## amorphous HfO2 film surface carrying 6.7 fluorine atoms per nm², etch step *HfF4 + HCl(g) → *HfF4-Cl + H (on 1 O) (HCl splitting its H-Cl bond), bonded neighbors of one Hf in the initial state: O (1.96, 2.03, 2.03 Å), F (2.16, 2.18, 2.25, 2.43 Å), lateral cell area 1.19 nm²
r2SCAN+rVV10 results
remark: one patch of a glass that a learned potential made; one site of one small amorphous model; the saddle covers only a later part of the step; the saddle may be that of another motion; the surface is metastable, as it has a lower form
TS Bader partial charge on the reacting Hf atom: 2.78 e
TS Bader partial charge on the reacting O atom: -1.35 e
TS Bader partial charge on the reacting Cl atom: -0.69 e
TS Bader partial charge on the reacting H atom: 0.62 e